Within r2SCAN+rVV10, the ligand transfer F* + SiCl4 → Cl* + SiFCl3, which hands Cl to a top Sc atom (originally bonded to 5 F) on ScF3(100) at its fivefold site (1.62 nm² cell) (remark: not checked against measurements) is found to have a binding energy of the reactant on the surface before reaction (negative if bound) of -0.67 eV, a net reaction energy including product desorption, relative to the separated reactants of -0.50 eV, a reaction energy from the separated reactants to the adsorbed products, before desorption of -0.87 eV and a reaction energy of the product desorption step of 0.37 eV.

The reaction Zn(CH3)2(g) → ZnCH3* + CH3* (dissociative adsorption; ZnCH3 goes to the P atom and CH3 to the In atom) at two bonded surface atoms (bare In and bare P) on clean InP(111)A-2×2 (1.80 nm² cell) was studied in r2SCAN+rVV10 (remark: not checked against measurements), where its pre-reaction adsorption energy, negative when bound equals -0.55 eV and its reaction energy ΔE, separated reactants → product equals -1.88 eV.

Within r2SCAN+rVV10, the reaction O-SiH(NMe2)2* + OH → O-SiH(NMe2)(NMeCH2)* + H2O (hydrogen abstraction by a radical; following O-H* + SiH(NMe2)3 → O-SiH(NMe2)2* + HNMe2; the grafted Si is bonded to one O of the surface) on α-cristobalite SiO2(101) surface with 4.9 single silanol groups/nm² (1.63 nm² cell) (remark: not checked against measurements; an electron probably moves, or a bond changes, on adsorption; the surface has already gained unpaired spins) is found to have a reactant Ead (negative for exothermic adsorption) of -1.88 eV.

The etch step (*Ge)2(*GeBr)GeBr + Br2(g) → (*Ge)(*GeBr)GeBr2 + *GeBr (Br2 breaking the Ge-Ge back bond) on Ge(100)-(2×1), with one Br on each dimer atom (1.28 nm² cell) was studied in r2SCAN+rVV10 (remark: not checked against measurements), where its initial-state adsorption energy Ead (negative for binding) equals -0.23 eV and its ΔE (separated reactants → product) equals -0.52 eV.

The reaction GeH4(g) → GeH3* + H* (dissociative adsorption; GeH3 goes to the Al atom and H to the N atom) at two top atoms that face each other across a trough (bare Al and bare N) on clean AlN(10-10) surface (1.23 nm² cell) was studied in r2SCAN+rVV10 (remark: not checked against measurements), where its pre-reaction adsorption energy, negative when bound equals -0.57 eV and its reaction energy ΔE, separated reactants → product equals -1.96 eV.

The ligand transfer O* + COF2 → O-COF* + F*, which hands F to a top Mg atom (originally bonded to 5 O) on adsorbate-free MgO(100) (1.41 nm² cell) was studied in rev-vdW-DF2//r2SCAN+rVV10 (remark: not checked against measurements), where its binding energy of the reactant on the surface before reaction (negative if bound) equals -1.23 eV and its ΔE_rxn (separated reactants → product) equals -0.67 eV.

Within HSE06-D3(BJ)//r2SCAN+rVV10 with a CCSD(T) cluster correction, the etch step (*O)2(*SiCl)SiCl + Cl2(g) → (*O)2SiCl2 + *SiCl2 (Cl2 breaking the Si-Si dimer bond; O inserted in two of its back bonds) on (2×1)-reconstructed Si(100) surface with each dimer atom capped by a single Cl (1.18 nm² cell) (remark: not checked against measurements) is found to have an initial-state adsorption energy Ead (negative for binding) of -0.16 eV and a ΔE (separated reactants → product) of -2.92 eV.

The ligand transfer F* + SiHCl(CH3)2 → Cl* + SiHF(CH3)2, which hands Cl to a top Y atom (originally bonded to 3 O and 3 F) on F-terminated bixbyite Y2O3(111) (3.1 F nm⁻²) (1.94 nm² cell) was studied in r2SCAN+rVV10 (remark: not checked against measurements; the reagent may bind far more strongly at the surface's O), where its binding energy of the reactant on the surface before reaction (negative if bound) equals -0.66 eV.